DFT results

DFT (r2SCAN) gives a neutral Bi interstitial in Ti6Bi2N [P-3m1] (27-atom cell) a max. displacement of host atoms of 0.938 angstrom.

DFT (r2SCAN) predicts that a neutral missing In atom (VIn) (next to 4 As) in In$_3$Ga$_2$As$_3$Sb$_2$ [I$\bar{4}$m2, No. 119] (30-atom cell, from the pure elements) has a ΔE$_f$ of 3.5 eV.

DFT (r2SCAN) predicts that Ba$_4$Sr$_2$Ca$_3$ (100) [C2/m, No. 12] (9.4 Å film) has a surface energy per unit area of 0.4 J/m2.

HISS gives Cd$_3$Zn$_2$SeTe$_4$ (100) [Imm2, No. 44] (8.8 Å film) (remark: doubtful: it includes the strain energy of another functional's geometry) a surface energy per unit area of 0.3 J/m2.